{"compound": "InSc2Y3P6", "space_group": "#156", "system": "neutral P-on-Y antisite (site 3 of 3), 48-atom cell, from the pure elements", "method": "PET-MAD-S 1.6 (machine-learned potential)", "defect formation energy [eV]": 4.64}
{"compound": "InAlAsBi", "space_group": "#25", "system": "neutral Bi-on-Al antisite, 32-atom cell, from the pure elements", "method": "PBEsol", "defect formation energy [eV]": 1.11}
{"compound": "MgY2Ge2", "space_group": "P4/mbm", "system": "neutral Mg vacancy, 30-atom cell, from the pure elements", "method": "MACE-MPA-0 (machine-learned potential)", "defect formation energy [eV]": 1.32}
{"compound": "Nb2AsP", "space_group": "Imm2", "system": "neutral Cu interstitial, 36-atom cell, from the pure elements", "method": "PBE", "defect formation energy [eV]": 1.72}
{"compound": "Ti3NbSi4", "space_group": "#47", "system": "neutral Si vacancy (site 2 of 2), 32-atom cell, from the pure elements", "method": "PET-MAD-S 1.6 (machine-learned potential)", "defect formation energy [eV]": 1.43}
{"compound": "rhombohedral BaTiO3", "space_group": "R3m", "system": "neutral Ba vacancy, under +1.2% of biaxial strain in the (0001) plane, 35-atom cell, from the pure elements", "method": "MACE-MPA-0 (machine-learned potential)", "defect formation energy [eV]": 8.27}
{"compound": "stannite-type SnCdCu2Se4", "system": "neutral Cd-on-Sn antisite, 32-atom cell, from the pure elements", "method": "PBEsol", "defect formation energy [eV]": 0.42}
{"compound": "Zn2CdO3", "space_group": "#36", "system": "neutral Cd vacancy, 24-atom cell, from the pure elements", "method": "PBEsol", "defect formation energy [eV]": 4.52}
{"compound": "GaInSeTe", "space_group": "#156", "system": "neutral Te vacancy (next to 3 Ga), 32-atom cell, from the pure elements", "method": "PBE+D3", "remark": "doubtful: it includes the strain energy of another functional's geometry", "defect formation energy [eV]": 2.48}
{"compound": "Si7C", "space_group": "P-43m", "system": "neutral Cu interstitial, 32-atom cell, Si-rich", "method": "PBE", "defect formation energy [eV]": 0.79}
{"compound": "SnCSi6", "space_group": "R3m", "system": "neutral C vacancy, 32-atom cell, from the pure elements", "method": "PBE", "defect formation energy [eV]": -0.93}
{"compound": "Al4P2AsSb", "space_group": "#1", "system": "neutral P vacancy (site 2 of 2), 32-atom cell, from the pure elements", "method": "PBE", "defect formation energy [eV]": 3.89}
{"compound": "In4Ga3As4Sb3", "space_group": "P1", "system": "neutral Ga vacancy (site 2 of 3), 28-atom cell, from the pure elements", "method": "PW91", "remark": "doubtful: it includes the strain energy of another functional's geometry", "defect formation energy [eV]": 2.01}
{"compound": "Bi2Tl", "space_group": "#191", "system": "neutral Bi vacancy, 36-atom cell, Bi-rich", "method": "rSCAN", "remark": "doubtful: it includes the strain energy of another functional's geometry", "defect formation energy [eV]": 0.31}
{"compound": "CrVP2Se8", "space_group": "#1", "system": "neutral Se vacancy (site 2 of 4), 36-atom cell, from the pure elements", "method": "rVV10", "remark": "doubtful: it relaxed to a cell whose proportions differ from the given one's by over 8%", "defect formation energy [eV]": 1.38}
{"compound": "ordered Mg0.5Zn0.5Te", "space_group": "#156", "system": "neutral Te vacancy (next to 3 Mg and 1 Zn), 36-atom cell, from the pure elements", "method": "revTPSS", "remark": "doubtful: it includes the strain energy of another functional's geometry", "defect formation energy [eV]": 2.92}
{"compound": "Al2PAs", "space_group": "Pmn21", "system": "neutral Al vacancy (next to 3 As and 1 P), 32-atom cell, from the pure elements", "method": "r2SCAN", "remark": "doubtful: it includes the strain energy of another functional's geometry", "defect formation energy [eV]": 4.90}
{"compound": "In2Ga3P3As2", "space_group": "Cm", "system": "neutral P vacancy (next to 1 Ga and 3 In), 30-atom cell, from the pure elements", "method": "LDA", "defect formation energy [eV]": 2.47}
{"compound": "ZnGePAs", "space_group": "R3m", "system": "neutral P vacancy, 28-atom cell, from the pure elements", "method": "PET-OMat-S (machine-learned potential)", "defect formation energy [eV]": 1.23}
{"compound": "AgSrAs", "space_group": "#194", "system": "neutral F at an interstitial site, 24-atom cell, from the pure elements", "method": "PBEsol", "remark": "doubtful: it includes the strain energy of another functional's geometry", "defect formation energy [eV]": -3.55}
{"compound": "Ge2As2Te5", "space_group": "#164", "system": "neutral As vacancy, 36-atom cell, from the pure elements", "method": "vdW-DF", "remark": "doubtful: it includes the strain energy of another functional's geometry", "defect formation energy [eV]": -0.42}
{"compound": "Ga4PAsSb2", "space_group": "#1", "system": "neutral As vacancy, 32-atom cell, from the pure elements", "method": "PBEsol", "defect formation energy [eV]": 2.13}
{"compound": "MoVN2", "space_group": "#164", "system": "neutral vanadium-on-Mo antisite, 36-atom cell, from the pure elements", "method": "PBE", "defect formation energy [eV]": -1.21}
{"compound": "willemite-II Si3N4", "space_group": "I-43d", "system": "neutral Si vacancy, 28-atom cell, Si-rich", "method": "PBE+D2", "defect formation energy [eV]": 10.55}